Simulation summary

exchange reaction TaH(CH3O)4(g) + BH3(g) → TaH2(CH3O)3(g) + BH2OCH3(g) by r2SCAN-D4//ωB97X-D3(BJ) (remark: not checked against measurements) -> enthalpy change of the reaction at 298 K -4.5 kJ/mol